Computed values

Calculations on RbHg2GaF8 (space group P-1, #2) with r2SCAN shifted to the HSE06 gap yield a direct optical absorption onset E_onset at 1 μm⁻¹ of 4.33 eV, a computed E_onset − Eg of 0.28 eV, a direct optical absorption onset E_onset at 10 μm⁻¹ of 5.85 eV, a 589 nm absorption coefficient due to k-conserving transitions of 0.00 per μm and an ideal solar conversion efficiency of a 0.5 micron thick PV cell without phonon-assisted absorption of 0.0 %.
With r2SCAN+U, we obtain for Ag5Ni2F12 (space group C2/m, #12) a B/G of 4.00, a longitudinal wave speed cL of 3.58 km s⁻¹, a transverse sound velocity of 1.55 km s⁻¹, a mean sound velocity vm of 1.75 km s⁻¹, a Debye temperature of 217 K and a minimum phonon thermal conductivity of 0.65 W/m·K.
With r2SCAN+rVV10, we obtain for ordered Cs0.5K0.5CuI2 (space group I222, #23) an average net Bader charge per Cs atom of 0.80 e, an average net Bader charge per K atom of 0.84 e, an average net Bader charge per Cu atom of 0.30 e and an average net Bader charge per I atom of -0.56 e.
With DFT-r2SCAN, we obtain for Na3H2Cl (space group P-3m1) a density of states effective mass for electrons of 1.5 m_e, a NC (300 K) of 4.5e+19 cm⁻³, an energy separation to the next conduction band of 0.77 eV, a hole mass of 3.8 m_e, a density of states effective mass of holes of 15 m_e and an effective density of states for holes at T = 300 K of 1.4e+21 cm⁻³.
Calculations on CsNaAgF6 (space group C2, #5) with DFT-r2SCAN yield a magnetic moment at the Ag site of 0.38 μB.
With r2SCAN+U, we obtain for YMnGeO5 (space group P-1, #2) a C11 of 230 GPa, a C12 of 108 GPa, a C13 of 82.2 GPa, a C22 of 256 GPa, a C23 of 94.6 GPa and a C33 of 250 GPa.
With DFT-r2SCAN, we obtain for V2Sb (space group I4/mmm) a maximum integrated spin magnetization within an atomic sphere of 1.80 μB and an energy of the lowest competing magnetic order relative to the lowest altermagnetic order of -95 meV per magnetic atom.
With r2SCAN+rVV10, we obtain for C6H12BO4N2Br (space group P1) an average net Bader charge per C atom of 0.67 e, an average net Bader charge per H atom of 0.20 e, an average net Bader charge per B atom of 2.42 e, an average net Bader charge per O atom of -1.35 e, an average net Bader charge per N atom of -1.36 e and an average net Bader charge per Br atom of -0.74 e.
With DFT-r2SCAN, we obtain for antiperovskite Lu3InN (space group Pm-3m, #221) a bare intraband plasma frequency ħω_p of 3.38 eV, a lowest plasmon frequency of 0.78 eV, an interband absorption onset energy of 1.22 eV, a width of the transparency window above the plasmon of 0.44 eV, a solar absorptance of an opaque sample of 53 % and a visible transmittance T_vis at a film thickness of 10 nm of 21 %.
Calculations on LaCr(AsO4)2 (space group P-3m1, #164) with r2SCAN+U yield a density of states effective mass for electrons of 5.8 m_e, a NC (300 K) of 3.5e+20 cm⁻³, an energy difference from the first conduction band to the next with the same spin of 0.18 eV, a hole mass of 7.4 m_e, a density of states effective mass of holes of 12 m_e and an effective density of states for holes at T = 300 K of 1e+21 cm⁻³.
Calculations on LaSnB12 (space group Fm-3m, #225) with DFT-r2SCAN yield a ΔEf of -0.20 eV/atom.
Calculations on ScZrPd3 (space group C2/m, #12) with DFT-r2SCAN yield a cell volume per atom of 17.4 Å³/atom.
With DFT-r2SCAN, we obtain for TiVCu (space group P4/nmm, #129) (remark: metallic, and in good metals electrons carry most of the heat) a B/G of 2.04, a longitudinal wave speed cL of 5.72 km s⁻¹, a transverse sound velocity of 3.11 km s⁻¹, a mean sound velocity vm of 3.47 km s⁻¹, a Debye temperature of 429 K and a minimum phonon thermal conductivity of 1.1 W/m·K.
With DFT-r2SCAN, we obtain for Ca2TaIr4Ge3 (space group P-4m2, #115) a partial DOS of Ca 3d states at EF per eV and Ca atom of 0.42, a partial DOS of Ta 5d states at EF per eV and Ta atom of 1.06, a partial DOS of Ir 5d states at EF per eV and Ir atom of 0.51, a partial DOS of Ge 4s states at EF per eV and Ge atom of 0.045 and a partial DOS of Ge 4p states at EF per eV and Ge atom of 0.39.
Calculations on Rb3K2ReO6 (space group C2/m) with DFT-r2SCAN yield a Rb 4p orbital occupancy per atom of 5.9, a centroid of the occupied Rb 4p PDOS (E_VBM = 0) of -10.20 eV, a K 3p orbital occupancy per atom of 6.0, a centroid of the occupied K 3p PDOS (E_VBM = 0) of -12.09 eV, a Re 5d orbital occupancy per atom of 3.8 and a centroid of the occupied Re 5d PDOS (E_VBM = 0) of -4.17 eV.
Calculations on Ta3V8Al (space group R3m) with DFT-r2SCAN yield an average Bader volume of Ta of 18.2 Å3, an average Bader volume of V of 13.4 Å3 and an average Bader volume of Al of 15.2 Å3.